crystal  symmetry  system  theory  result
AlGaNAs (11-20)  #156  7.0 Å thick film  RPBE  ionization potential 4.76 eV
CuInO2  P3m1  (11-20) surface, 8.6 Å film  PBEsol  surface formation energy 0.59 J/m²
In3GaBi4  I-42m  -  r2SCAN+D3(BJ)  density of electronic states g(E) within roughly 0.2 eV on either side of the Fermi level 0.237 states/eV per atom
BiSbTe3  R-3m  P substituting for Te (next to 3 Sb), 5.56% P  PBE+D3(BJ)  cell length a 4.289 Å; c lattice constant 59.98 Å; mean dopant–neighbour distance over the 3 closest atoms 2.661 Å; relative variation of the volume per atom -2.041 %
ZnMnS2  #8  neutral antisite Zn on the Mn sublattice, 32-atom host supercell, chemical potentials taken from the elemental phases  MACE-MPA-0 (machine-learned potential)  formation energy E_f -0.62 eV
MnCdCl4  #12  2D sheet, 1L  HSE06  computed band gap 4.59 eV
In2TeSe  R3m  sheet, 2 layers  PBE+D3(BJ)  mean distance to the closest neighbouring atom 2.752 Å; thickness between the outermost atoms 13.99 Å; mean interlayer d-spacing 8.510 Å
4H-PbI2  -  2D sheet, thickness of 3 layers  LDA  electron affinity (EA) 3.93 eV
Ti3CN2  Immm  -  PBEsol  cell length a 2.993 Å; unit-cell edge length b 4.229 Å; c lattice constant 9.000 Å
ScYN2 (110)  #123  16.6 Å thick film  PBE  mean distance to the closest neighbouring atom 2.294 Å; slab thickness between the outermost nuclei 14.29 Å; shortest nearest-neighbor distance 2.149 Å
CrB-type CaSi (001)  -  3.9 Å thick film  revPBE+D3(BJ)  density of electronic states g(E) within roughly 0.2 eV on either side of the Fermi level 1.185 states/eV per atom
ordered Hf0.5Zr0.5O2 (100)  #65  13.7 Å thick film  r2SCAN  electron affinity (EA) 3.55 eV